First-principles data

- ordered NbGe0.5Sn0.5 in #156: LDA N(E) within ~0.2 eV of EF 0.986 states/eV per atom
- Fe3Ni4Hg in #47: vdW-DF-cx N(E) within ~0.2 eV of EF 0.811 states/eV per atom, spin polarisation in the vicinity of the Fermi level -55.40 %, maximum site-projected spin moment 2.830 μB
- ReMoS2Te2 in #156, (0001) biaxial strain, ε = -1%: optB88-vdW N(E) within ~0.2 eV of EF 0.478 states/eV per atom, strain-induced change in total energy 2.140 meV per atom, half-trace of the in-plane stress tensor (compression negative) -1.533 GPa
- Mn3AlC in #221, uniaxial strain ∥ [110]: -0.8%: GGA-PBE N(E) within ~0.2 eV of EF 0.761 states/eV per atom, spin polarisation in the vicinity of the Fermi level -41.98 %, maximum site-projected spin moment 1.349 μB, strain-induced change in total energy 0.687 meV per atom, stress along the uniaxial loading direction (positive for tension) -2.490 GPa; vs experimental value: unstrained Mn3AlC (perovskite type, Pm-3m): ordered moment 1.25 μB (for Mn)
- PdNiSi2 in #11, (001) biaxial strain, ε = +4.5%: LDA N(E) within ~0.2 eV of EF 0.307 states/eV per atom
- WAl2 in #225: revPBE N(E) within ~0.2 eV of EF 1.176 states/eV per atom, mean Fermi speed 3.680 10⁵ m/s
- ZrTi2N3 in P-3m1, -0.75% uniaxial strain along [0001]: GGA-PBE N(E) within ~0.2 eV of EF 0.371 states/eV per atom, strain-induced change in total energy 0.634 meV per atom, stress along the uniaxial loading direction (positive for tension) -2.636 GPa
- CoNiSi2 in #31: LDA N(E) within ~0.2 eV of EF 0.360 states/eV per atom
- AlNbN2 in R-3m: r²SCAN N(E) within ~0.2 eV of EF 0.216 states/eV per atom, mean Fermi speed 4.787 10⁵ m/s
- gold: WC N(E) within ~0.2 eV of EF 0.295 states/eV per atom, mean Fermi speed 13.14 10⁵ m/s
- SnMoSe4 in #10: GGA-PBEsol N(E) within ~0.2 eV of EF 0.557 states/eV per atom
- CaCu2P2 in I4/mmm: GGA-PBEsol N(E) within ~0.2 eV of EF 0.343 states/eV per atom
- ordered Ta0.5Nb0.5As0.25P0.75 in #5, uniaxial strain ∥ [100]: +1%: r²SCAN (remark: doubtful) N(E) within ~0.2 eV of EF 0.091 states/eV per atom
- Ag2CuGe in #156, under 5 GPa pressure: LDA N(E) within ~0.2 eV of EF 0.312 states/eV per atom
- delta-WN in P-6m2, -0.8% biaxial strain in the (0001) plane: r²SCAN N(E) within ~0.2 eV of EF 0.491 states/eV per atom, mean Fermi speed 7.356 10⁵ m/s
- Hg2AsF in #187, (0001) biaxial strain, ε = -1.5%: GGA-PBE N(E) within ~0.2 eV of EF 0.265 states/eV per atom, mean Fermi speed 6.129 10⁵ m/s, half-trace of the in-plane stress tensor (compression negative) -1.645 GPa